Computed values

Mn substituting for Mo at the (112)[1-10] symmetric tilt grain boundary in C11b MoSi2, 2.44 solute atoms per nm² | LDA + Landauer transport (remark: the same calculation in r2SCAN missed its lab check on pure metals' clean boundaries; what a magnetic solute adds depends strongly on the functional; the functionals differ on the solute's moment; may not be converged; sensitive to the cell, as the crystal has few channels; its magnetic state is unsure) | specific resistance of one spin channel alone (spin up) 53.1 fΩ m² | specific resistance of one spin channel alone (spin down) 31.8 fΩ m²
bcc Mo(110) / D022 Al3V(112) junction, stacking from bottom to top, 11:3 coincidence cell, strain ≤ 0.7%, close-packed rows rotated by 18° from one crystal to the next | r2SCAN + Landauer transport (remark: this method missed its lab check on sharp joins of pure metals; an idealized interface; sensitive to the cell, as the crystal has few channels) | specific resistance of one spin channel alone (spin up) 24.0 fΩ m² | specific resistance of one spin channel alone (spin down) 26.0 fΩ m²
cobalt on the Al sublattice at the Σ3 (111)[1$\bar{1}$0] symmetric tilt grain boundary in NiAl with the CsCl structure, number of solute atoms per unit GB area = 7.04 nm⁻² | r2SCAN + Landauer transport (remark: this method missed its lab check on pure metals' clean boundaries; the functionals differ widely on the added resistance; what a magnetic solute adds depends strongly on the functional; may not be converged) | specific resistance of one spin channel alone (spin up) 1.95 fΩ m² | specific resistance of one spin channel alone (spin down) 2.49 fΩ m²
Co at a (10$\bar{1}$1)[1$\bar{2}$10] STGB in hcp Ru, solute in place of Ru, solute density per area 2.53 nm⁻² | PBEsol + Landauer transport (remark: the same calculation in r2SCAN missed its lab check on pure metals' clean boundaries; what a magnetic solute adds depends strongly on the functional; the functionals differ on the solute's moment; may not be converged; its magnetic state is unsure) | specific resistance of one spin channel alone (spin up) 0.636 fΩ m² | specific resistance of one spin channel alone (spin down) 0.636 fΩ m²
Mn at the Σ7 (111) twist grain boundary in fcc Cu, solute in place of Cu, solute density per area 2.58 nm⁻² | r2SCAN + Landauer transport (remark: this method missed its lab check on pure metals' clean boundaries; the solute changed the boundary's structure; the functionals differ widely on the added resistance; what a magnetic solute adds depends strongly on the functional; may not be converged) | specific resistance of one spin channel alone (spin up) 0.222 fΩ m² | specific resistance of one spin channel alone (spin down) 0.429 fΩ m²
Σ75 (7-51)[11-2] symmetric tilt grain boundary in CsCl-type RuAl | r2SCAN + Landauer transport (remark: this method missed its lab check on pure metals' clean boundaries) | specific resistance of one spin channel alone (spin up) 2.34 fΩ m² | specific resistance of one spin channel alone (spin down) 2.07 fΩ m²
Mn substituting for Cu at the (112)[1$\bar{1}$0] symmetric tilt grain boundary in θ-CuAl$_{2}$, number of solute atoms per unit GB area = 1.21 nm⁻² | r2SCAN + Landauer transport (remark: this method missed its lab check on pure metals' clean boundaries; may include another fault beside the boundary; a lower structure may exist; the functionals differ widely on the added resistance; what a magnetic solute adds depends strongly on the functional; the functionals differ on the solute's moment; may not be converged) | specific resistance of one spin channel alone (spin up) 1.28 fΩ m² | specific resistance of one spin channel alone (spin down) 1.65 fΩ m²
Σ3 (112) twin boundary in B20 CoSi | r2SCAN + Landauer transport (remark: this method missed its lab check on pure metals' clean boundaries; sensitive to the cell, as the crystal has few channels) | specific resistance of one spin channel alone (spin up) 72.8 fΩ m² | specific resistance of one spin channel alone (spin down) 79.3 fΩ m²